Simulation summary

[r2SCAN] Ti2V4Al3C3 [C2/c]: L* (CIELAB colour) = 74, CIE 1976 a* coordinate = -2, colour coordinate b* = 1, colour coordinate C* (CIELAB) = 2
[r2SCAN] rhombohedral NiPdSrZn [R3m, #160]: L* (CIELAB colour) = 78, CIE 1976 a* coordinate = -1, colour coordinate b* = 1, colour coordinate C* (CIELAB) = 2